{"formula": "Zn3InSnSe2", "sg": "R-3m", "xc": "PBEsol", "V/N [Å³ per atom]": 19.9}